Computed values

InGaZnO$_4$ in the amorphous phase, Ga atom (bonded to 4 O; 3.82 Å from the defect) at an O vacancy holding one H (charge -1; as H on metal; the missing O was bonded to 3 In and 1 Ga; nearest metals In at 2.1 Å, In at 2.3 Å, Ga at 2.4 Å, In at 2.6 Å and Ga at 3.7 Å) / HSE06 on r2SCAN geometries (remark: such values missed their lab check; a learned potential made the glass; metals trap two of the electrons, and in HSE06 such forms are almost never as stable as charge +1) / quadrupole coupling C_Q of ⁷¹Ga: -17.5 MHz
Ge4Se3S (space group P-1), interstitial Cl, an ordered alloy / DFT-HSE06 / distance from the Cl atom to its nearest neighbour, Ge (charge +1): 2.13 Å / distance from the Cl atom to its nearest neighbour, Ge (charge -1): 2.25 Å
AlCl3* on Al-terminated RuAl(100) / r2SCAN+rVV10//rev-vdW-DF2 (remark: the same calculation in rev-vdW-DF2 missed its lab check) / adsorption energy (negative if bound): -2.66 eV / formation energy (against Al(s), HCl(g) and H2(g)): -5.78 eV
acetic acid adsorbed on fluorinated rutile SnO2(110), with 4.7 terminal F and 4.7 bridging F per nm², molecular adsorption, coverage 0.78 nm⁻² / RPBE-D3//r2SCAN+rVV10 (remark: not checked against measurements; depends on the slab's thickness) / adsorption energy (negative if bound): -0.44 eV
β-Si3N4(0001) with 6.0 Si-H and 6.0 NH per nm², band of the antisymmetric Si-N stretch of NH bonded to two Si (mixed with the bend of SiH bonded to three N; bend of NH bonded to two Si; 9 modes per cell), 1.5 nm² supercell / r2SCAN+rVV10 (remark: such values missed their lab check in r2SCAN+rVV10) / harmonic wavenumber (intensity-weighted mean): 931 cm-1
dried non-crystalline SiO$_2$ featuring exposed, strained Si sites and free OH groups at an areal density of 1.4 nm⁻², MoCl5 adsorbed on a full inhibitor layer of aniline (bound by aniline → C6H6N* + H*; 1.4 per nm²), 1.45 nm² surface unit cell / optB88-vdW//r2SCAN+rVV10 (remark: not checked against measurements; one patch of a glass that a learned potential made; the slab has a lower form) / molecular adsorption energy (negative if bound): -1.22 eV
BHOC(CH$_3$)(CHC(CH$_3$)(O)) on the (321) surface of molybdenum / RPBE//rev-vdW-DF2 (remark: the same calculation in rev-vdW-DF2 missed its lab check) / formation energy (against BH3(g), H2O(g), CH4(g) and H2(g)): 2.82 eV
gaseous triethylindium (InEt3), C atom (bonded to 2 H, C and In; one of 3 alike), isolated molecule / r2SCAN+rVV10 / bond length C-H: 1.09 Å / bond length C-C: 1.53 Å / bond length C-In: 2.19 Å